## Bi4Ta2O11 in P-1, S substituting for O (site 4 of 11), 1 in 22
DFT-PBEsol results
calculated widest gap near the Fermi level: 2.551 eV
calculated gap between filled and empty levels: 2.551 eV

## In4Ga2AlAs7 in R3m, No. 160
DFT-HSE06 results
calculated widest gap near the Fermi level: 0.528 eV
calculated gap between filled and empty levels: 0.528 eV

## Ag2CrGaO4 in C2/m
RS-DDH results
calculated widest gap near the Fermi level: 2.107 eV
calculated gap between filled and empty levels: 2.107 eV
largest spin moment on one atom: 2.582 μB

## BaNpP2O8 in C2/c
HISS results
calculated widest gap near the Fermi level: 5.351 eV
calculated gap between filled and empty levels: 5.351 eV
largest spin moment on one atom: 2.666 μB

## MoPO4 in Cmcm, Mn substituting for Mo, 1 in 8
r2SCAN+rVV10 results
remark: not the ground state
calculated widest gap near the Fermi level: 1.005 eV
calculated gap between filled and empty levels: 0.000 eV

## Na2PSe3 in Cmce, No. 64
DFT-HSE06 results
calculated widest gap near the Fermi level: 2.824 eV
calculated gap between filled and empty levels: 2.824 eV

## ordered CdS0.25Se0.75 in Pmn2_1, No. 31, Te_Se defect (site 1 of 2), 1/12 substitution
MVS results
calculated widest gap near the Fermi level: 2.020 eV
calculated gap between filled and empty levels: 2.020 eV

## Cd2Zn2S3Se in R3m, No. 160, Sb_Cd defect (site 1 of 2), 1/8 substitution
DFT-HSE06 results
remark: doubtful: the run may have ended in a false, metastable or unconverged electronic or spin state
calculated widest gap near the Fermi level: 1.564 eV
calculated gap between filled and empty levels: 0.000 eV